First-principles data

polar orthorhombic (Pca21) Hf0.5Zr0.5O2 with Si on 3.12% of the cation sites, no applied stress, one SQS realization with cell contents Zr16Hf15SiO64 by HSE06 (remark: not checked against measurements) -> calculated VBM–CBM gap (counting any defect levels) 5.61 eV
Pca21-phase Hf0.5Zr0.5O2 doped with 6.25% Al and 3.12% Ge (cation-site basis) and containing 1.56% compensating O vacancies (O-site basis), no applied stress, one SQS realization with cell contents Zr15Hf14Al2GeO63 by GGA-PBEsol (remark: not checked against measurements) -> calculated VBM–CBM gap (counting any defect levels) 3.62 eV
tetragonal (P42/nmc) ZrO2 co-doped with 3.12 at.% Zn and 3.12 at.% Mo (cation basis), no applied stress, one SQS realization with cell contents Zr30ZnMoO64 by GGA-PBEsol (remark: not checked against measurements) -> calculated VBM–CBM gap (counting any defect levels) 2.28 eV
Pca2₁ ZrO2 with 6.25% Mg on cation sites, compensated by vacancies on 3.12% of O sites, (001) film, equibiaxial strain +2%, one SQS realization, cell contents Zr30Mg2O62 by HSE06 on r2SCAN+rVV10 geometries (remark: not checked against measurements) -> calculated VBM–CBM gap (counting any defect levels) 5.26 eV
defect-pyrochlore BaSnO3, stress-free, space group Fd-3m by HSE06 on r2SCAN+rVV10 geometries (remark: not checked against measurements; the defect-pyrochlore cell's phonons weren't tested) -> calculated VBM–CBM gap 1.18 eV
a 5-layer stack of WS2 in AbA CaC AcA BaB AbA stacking, sites lettered from the bottom, anions in capitals by HSE06 on r2SCAN+rVV10 geometries (remark: not checked against measurements) -> calculated VBM–CBM gap 1.69 eV
tetragonal (P42/nmc) HfO2 with Ti on 6.25% of the cation sites, clamped to the polar phase's (001) plane at -1% biaxial strain, in its own lowest orientation, one quasi-random Hf30Ti2O64 cell by HSE06 on r2SCAN+rVV10 geometries (remark: not checked against measurements; the tetragonal cell is distorted, and is tetragonal only on average) -> calculated VBM–CBM gap (counting any defect levels) 5.02 eV
antiparallel bilayer HfSe2 with AbC AcB stacking, 4 GPa out-of-plane compression, bottom-to-top site notation, anions capitalized by HSE06 on r2SCAN+rVV10 geometries (remark: not checked against measurements) -> calculated VBM–CBM gap 1.22 eV
monoclinic (P21/c) HfO2 with Sn on 3.12% of the cation sites and uncompensated vacancies on 1.56% of the O sites, stress-free, one quasi-random Hf31SnO63 cell by r2SCAN+rVV10 (remark: not checked against measurements) -> calculated VBM–CBM gap (counting any defect levels) 3.08 eV
polar orthorhombic (Pca21) HfO2 with Sn on 6.25% of the cation sites, stress-free, one quasi-random Hf30Sn2O64 cell, uniform polarization reversal with the polar and spacer layers swapping roles by HSE06 on r2SCAN+rVV10 geometries -> calculated VBM–CBM gap (at the transition state) 6.14 eV
perovskite SrTiO3 with 1 La for Sr and 1 Al for Ti in 4 formula units, lowest arrangement found, (001) film clamped to the lattice of SrMoO3, space group P1 by r2SCAN+rVV10 (remark: not checked against measurements; for one orientation of the dopants) -> calculated VBM–CBM gap 2.51 eV
tetragonal HfO2 (P42/nmc) with cation sites 6.25% occupied by Al and O sites 1.56% vacant for compensation and 1.56% vacant uncompensated, no applied stress, one SQS realization with cell contents Hf30Al2O62 by HSE06 (remark: not checked against measurements; the tetragonal cell is distorted, and is tetragonal only on average) -> calculated VBM–CBM gap (counting any defect levels) 2.62 eV
(Y, Al) co-substituted perovskite SrTiO3 (2 Y on Sr sites and 2 Al on Ti sites per 8 formula units), space group P1, single quasi-random configuration, relaxed stress-free cell by HSE06 on r2SCAN+rVV10 geometries (remark: not checked against measurements) -> calculated VBM–CBM gap 3.70 eV
stack of MoSe2, MoSe2 and WSe2 (bottom to top) in AbA BcB CbC stacking, stacking sequence read from the bottom up, capital letters denote anions, lattice-matched by strain by r2SCAN+rVV10 (remark: not checked against measurements) -> calculated VBM–CBM gap 1.20 eV
wurtzite GaN co-doped with Zn (4.17% of cation sites) and Ti (4.17% of cation sites), no applied stress, one SQS realization with cell contents Ga44Zn2Ti2N48 by HSE06 (remark: this method missed its lab check) -> calculated VBM–CBM gap (counting any defect levels) 3.20 eV
wurtzite-structure AlN, (0001) film, -1% biaxial strain, lowest-barrier unconstrained switching path found, 48 f.u. by HSE06 on r2SCAN+rVV10 geometries -> calculated VBM–CBM gap (at the transition state) 5.31 eV
tetragonal (P42/nmc) ZrO2 co-doped with 3.12 at.% In and 3.12 at.% Nb (cation basis), no applied stress, one SQS realization with cell contents Zr30InNbO64 by HSE06 (remark: not checked against measurements) -> calculated VBM–CBM gap (counting any defect levels) 5.09 eV
polar orthorhombic (Pca21) ZrO2 with Ba on 9.38% of the cation sites and compensating vacancies on 4.69% of the O sites, stress-free, one quasi-random Zr29Ba3O61 cell by HSE06 on r2SCAN+rVV10 geometries (remark: not checked against measurements; the polar phase is strongly distorted) -> calculated VBM–CBM gap (counting any defect levels) 5.21 eV
monoclinic (P21/c) HfO2 with Y on 12.5% of the cation sites and Nb on 12.5% of the cation sites, stress-free, one quasi-random Hf24Y4Nb4O64 cell by HSE06 (remark: not checked against measurements) -> calculated VBM–CBM gap (counting any defect levels) 4.43 eV
perovskite SrTiO3:Zr (1 Zr_Ti per 4 f.u.), biaxially strained (111) film, ε = -2%, space group P1 by HSE06 on r2SCAN+rVV10 geometries (remark: not checked against measurements; for one orientation of the dopants) -> calculated VBM–CBM gap 3.65 eV
perovskite-phase LaAlO3, film orientation: (001), biaxial strain: 0%, SG: C2/c by HSE06 on r2SCAN+rVV10 geometries (remark: not checked against measurements; its symmetry isn't settled) -> calculated VBM–CBM gap 5.29 eV
zinc blende GaN with Mg on 25% of the cation sites and Ti on 25% of the cation sites, stress-free, one quasi-random Ga24Mg12Ti12N48 cell by r²SCAN (remark: the same calculation in HSE06 missed its lab check) -> calculated VBM–CBM gap (counting any defect levels) 1.57 eV
(Al, Li) co-doped anatase TiO2 (2 Al_Ti + 2 Li_i in 8 f.u.), most stable of the configurations tested, unstressed P-4m2 structure by r2SCAN+rVV10 (remark: not checked against measurements) -> calculated VBM–CBM gap 2.32 eV
calcium-doped wurtzite ZnO (8.33% of cation sites), (0001) film, equibiaxial strain -3%, one SQS realization, cell contents Zn44Ca4O48 by LDA (remark: the same calculation in HSE06 missed its lab check) -> calculated VBM–CBM gap (counting any defect levels) 1.01 eV